First-principles data

1. fluorite-type CaF2 (111)–TiAl (101) interface: r²SCAN+rVV10 (remark: this method failed a lab check: a work of adhesion's change between two substrates) work of separation 0.530 J/m2, work of adhesion (limited to the metal's work of cohesion) 0.529 J/m2, θc 138 deg
2. Pbca HfO2(011) on Fm-3m ZrO2(110): r²SCAN+rVV10 work of separation 2.15 J/m2, shortest film–substrate distance 1.97 Å, interface dipole barrier 0.701 eV
3. Imma Zn2SnO4(010) [spinel (110)] on Pm-3m CsBr(110): r²SCAN+rVV10 work of separation 0.784 J/m2, shortest film–substrate distance 2.82 Å, interface dipole barrier 1.81 eV
4. In (001)/NbO (100): r²SCAN+rVV10 work of separation 2.51 J/m2, shortest film–substrate distance 2.83 Å, work function difference (In minus NbO) 1.09 eV
5. Pd3Sn (100)/AgIn5Se8 (001): r²SCAN+rVV10 (remark: this method failed a lab check: work of separation) work of separation 1.47 J/m2
6. Pm-3m YMg(100) on P4/nmm AgLaOS(102): r²SCAN+rVV10 (remark: this method failed a lab check: work of separation) work of separation 2.41 J/m2
7. Sr2Nb2O7 (010)/tetragonal BaTiO3 (110): r²SCAN+rVV10 work of separation 1.07 J/m2, shortest film–substrate distance 2.40 Å, interface dipole barrier -0.228 eV
8. AgInSe2 (110)/PbSe (110): r²SCAN+rVV10 work of separation 0.785 J/m2, shortest film–substrate distance 2.61 Å, interface dipole barrier 0.636 eV
9. NbAs2 (10-1)/PdSb2 (110): r²SCAN+rVV10 work of separation 1.46 J/m2, shortest film–substrate distance 2.52 Å, work function difference (NbAs2 minus PdSb2) 0.297 eV
10. Mo5Si3 (101)/tetragonal MoO2 (101), coincidence cell 2: r²SCAN+rVV10 work of separation 3.16 J/m2, shortest film–substrate distance 1.77 Å
11. Ba2ZrS4 (001)/rhombohedral Al2O3 (01-12): r²SCAN+rVV10 work of separation 1.10 J/m2, shortest film–substrate distance 2.48 Å, interface dipole barrier -1.14 eV
12. TiN (100)/LuPO4 (110): r²SCAN+rVV10 (remark: this method failed a lab check: work of separation) work of separation 0.797 J/m2
13. TiTe2 (0001)/Te (10-10): r²SCAN+rVV10 (remark: this method failed a lab check: work of separation) work of separation 0.255 J/m2
14. Fm-3m TiN(100) on R-3m AgScO2(01-12): r²SCAN+rVV10 (remark: this method failed a lab check: work of separation) work of separation 1.09 J/m2
15. Al (111)/Hf3AlN (001): r²SCAN+rVV10 work of separation 2.60 J/m2, shortest film–substrate distance 2.59 Å, work function difference (Al minus Hf3AlN) 0.151 eV
16. fluorite-type CaF2 (110)–Sr (111) interface: r²SCAN+rVV10 (remark: this method failed a lab check: a work of adhesion's change between two substrates) work of separation 0.630 J/m2, work of adhesion (limited to the metal's work of cohesion) 0.634 J/m2, θc 61.6 deg
17. R3m InSe(0001) on P-3m1 CaI2(0001): r²SCAN+rVV10 work of separation 0.169 J/m2, shortest film–substrate distance 3.82 Å, interface dipole barrier 0.149 eV
18. GaSb (110)/KNdTe2 (10-11): r²SCAN+rVV10 work of separation 0.199 J/m2, shortest film–substrate distance 2.80 Å, interface dipole barrier 1.37 eV
19. Li2O (111)/CaSc2O4 (100): r²SCAN+rVV10 work of separation 0.952 J/m2, shortest film–substrate distance 1.84 Å, interface dipole barrier -1.43 eV
20. fluorite-type PbF2 (110)–Rh (001) interface: r²SCAN+rVV10 (remark: this method failed a lab check: a work of adhesion's change between two substrates) work of separation 0.860 J/m2, work of adhesion (limited to the metal's work of cohesion) 0.856 J/m2, θc 136 deg
21. Mg (0001)/ScRh3 (111): r²SCAN+rVV10 work of separation 2.74 J/m2, shortest film–substrate distance 2.53 Å, work function difference (Mg minus ScRh3) -0.438 eV
22. P-3m1 Ta2C(01-11) on P4/mmm NbIr(100), fit 3: r²SCAN+rVV10 work of separation 4.57 J/m2, shortest film–substrate distance 2.11 Å, work function difference (Ta2C minus NbIr) 0.0454 eV
23. Al (110)/PtTe (0001), coincidence cell 2: r²SCAN+rVV10 work of separation 0.849 J/m2, shortest film–substrate distance 2.68 Å, work function difference (Al minus PtTe) -0.678 eV
24. BaI2 (101)/InP (110): r²SCAN+rVV10 work of separation 0.413 J/m2, shortest film–substrate distance 2.97 Å, interface dipole barrier -0.559 eV